We ran r²SCAN+rVV10 on PbAl(OH)2F3 [P-1] and found that its elastic constant C<sub>11</sub> is 152 GPa, its elastic constant C<sub>12</sub> is 39.2 GPa, its elastic constant C<sub>13</sub> is 45.3 GPa, its elastic constant C<sub>22</sub> is 64.8 GPa, its elastic constant C<sub>23</sub> is 37.6 GPa and its elastic constant C<sub>33</sub> is 129 GPa.
We ran DFT (r2SCAN) on ZrWMo [Imma, No. 74] and found that its elastic constant C<sub>11</sub> is 307 GPa, its elastic constant C<sub>12</sub> is 148 GPa, its elastic constant C<sub>13</sub> is 165 GPa, its elastic constant C<sub>22</sub> is 326 GPa, its elastic constant C<sub>23</sub> is 166 GPa and its elastic constant C<sub>33</sub> is 298 GPa.
We ran DFT (r2SCAN) on Gd<sub>3</sub>SbO<sub>3</sub> [C2/m, No. 12] and found that its elastic constant C<sub>11</sub> is 155 GPa, its elastic constant C<sub>12</sub> is 76.9 GPa, its elastic constant C<sub>13</sub> is 62.1 GPa, its elastic constant C<sub>22</sub> is 190 GPa, its elastic constant C<sub>23</sub> is 75.9 GPa and its elastic constant C<sub>33</sub> is 146 GPa.
We ran r²SCAN+rVV10 on CH<sub>6</sub>N<sub>8</sub>O<sub>5</sub> [P2<sub>1</sub>/m, No. 11] and found that its elastic constant C<sub>11</sub> is 60.3 GPa, its elastic constant C<sub>12</sub> is 2.8 GPa, its elastic constant C<sub>13</sub> is 28.7 GPa, its elastic constant C<sub>22</sub> is 27.8 GPa, its elastic constant C<sub>23</sub> is 4.5 GPa and its elastic constant C<sub>33</sub> is 61.7 GPa.
When C24H16Cu2FeI4N8 [P-1] is calculated with r²SCAN+rVV10, the elastic constant C<sub>11</sub> is 36.2 GPa, the elastic constant C<sub>12</sub> is 15.3 GPa, the elastic constant C<sub>13</sub> is 14.4 GPa, the elastic constant C<sub>22</sub> is 36.6 GPa, the elastic constant C<sub>23</sub> is 14.3 GPa and the elastic constant C<sub>33</sub> is 40.8 GPa.
When Y<sub>2</sub>Pt<sub>2</sub>Zn [Immm, No. 71] is calculated with DFT (r2SCAN), the elastic constant C<sub>11</sub> is 186 GPa, the elastic constant C<sub>12</sub> is 95.2 GPa, the elastic constant C<sub>13</sub> is 89.5 GPa, the elastic constant C<sub>22</sub> is 208 GPa, the elastic constant C<sub>23</sub> is 65.1 GPa and the elastic constant C<sub>33</sub> is 179 GPa.
When ordered La<sub>3</sub>SiTe<sub>1.5</sub>Se<sub>0.5</sub> [C2/m, No. 12] is calculated with r²SCAN+rVV10, the elastic constant C<sub>11</sub> is 139 GPa, the elastic constant C<sub>12</sub> is 19.9 GPa, the elastic constant C<sub>13</sub> is 25.8 GPa, the elastic constant C<sub>22</sub> is 105 GPa, the elastic constant C<sub>23</sub> is 59.0 GPa and the elastic constant C<sub>33</sub> is 98.5 GPa.
We ran DFT (r2SCAN) on Sr2RuGa2 [C2/m] and found that its elastic constant C<sub>44</sub> is 24.5 GPa, its elastic constant C<sub>55</sub> is 18.2 GPa, its elastic constant C<sub>66</sub> is 26.0 GPa, its elastic constant C<sub>15</sub> is -3.3 GPa, its elastic constant C<sub>25</sub> is 4.1 GPa and its elastic constant C<sub>35</sub> is -0.2 GPa.
We ran r²SCAN+rVV10 on Ba<sub>5</sub>P<sub>4</sub> [Cmce, No. 64] and found that its elastic constant C<sub>44</sub> is 16.1 GPa, its elastic constant C<sub>55</sub> is 22.8 GPa and its elastic constant C<sub>66</sub> is 11.3 GPa.
We ran r²SCAN+rVV10 on Sr<sub>2</sub>LaInTe<sub>4</sub> [P2/m, No. 10] and found that its elastic constant C<sub>44</sub> is 30.8 GPa, its elastic constant C<sub>55</sub> is 32.0 GPa, its elastic constant C<sub>66</sub> is 20.2 GPa, its elastic constant C<sub>15</sub> is -16.6 GPa, its elastic constant C<sub>25</sub> is 12.8 GPa and its elastic constant C<sub>35</sub> is -1.0 GPa.
We ran r²SCAN+U on PrVO<sub>3</sub> [P2<sub>1</sub>/c, No. 14] and found that its elastic constant C<sub>44</sub> is 95.3 GPa, its elastic constant C<sub>55</sub> is 81.3 GPa, its elastic constant C<sub>66</sub> is 98.3 GPa, its elastic constant C<sub>15</sub> is -8.1 GPa, its elastic constant C<sub>25</sub> is -2.6 GPa and its elastic constant C<sub>35</sub> is 8.4 GPa.
We ran r²SCAN+rVV10 on AgIn<sub>3</sub>As<sub>2</sub>Se<sub>2</sub> [P-4m2, No. 115] and found that its elastic constant C<sub>11</sub> is 90.4 GPa, its elastic constant C<sub>12</sub> is 30.2 GPa, its elastic constant C<sub>13</sub> is 47.5 GPa, its elastic constant C<sub>33</sub> is 72.9 GPa, its elastic constant C<sub>44</sub> is 21.6 GPa and its elastic constant C<sub>66</sub> is 12.1 GPa.
When C<sub>8</sub>H<sub>12</sub>Cd<sub>2</sub>O<sub>11</sub> [P-1, No. 2] is calculated with r²SCAN+rVV10, the elastic constant C<sub>44</sub> is 24.6 GPa, the elastic constant C<sub>55</sub> is 16.2 GPa, the elastic constant C<sub>66</sub> is 15.8 GPa, the elastic constant C<sub>14</sub> is 0.3 GPa, the elastic constant C<sub>15</sub> is -14.5 GPa and the elastic constant C<sub>16</sub> is 0.5 GPa.
We ran r²SCAN+rVV10 on SeOF<sub>2</sub> (selenium oxydifluoride) [Pca2<sub>1</sub>, No. 29] and found that its elastic constant C<sub>44</sub> is 9.4 GPa, its elastic constant C<sub>55</sub> is 13.7 GPa and its elastic constant C<sub>66</sub> is 3.0 GPa.
We ran r²SCAN+rVV10 on Cd(H<sub>2</sub>PO<sub>3</sub>)<sub>2</sub>·H<sub>2</sub>O [P-1, No. 2] and found that its elastic constant C<sub>24</sub> is 2.3 GPa, its elastic constant C<sub>25</sub> is -1.2 GPa, its elastic constant C<sub>26</sub> is 4.7 GPa, its elastic constant C<sub>34</sub> is -11.2 GPa, its elastic constant C<sub>35</sub> is -2.3 GPa and its elastic constant C<sub>36</sub> is 0.7 GPa.
When TmPdZn [P-62m, No. 189] is calculated with DFT (r2SCAN), the elastic constant C<sub>11</sub> is 142 GPa, the elastic constant C<sub>12</sub> is 82.0 GPa, the elastic constant C<sub>13</sub> is 91.2 GPa, the elastic constant C<sub>33</sub> is 115 GPa and the elastic constant C<sub>44</sub> is 31.2 GPa.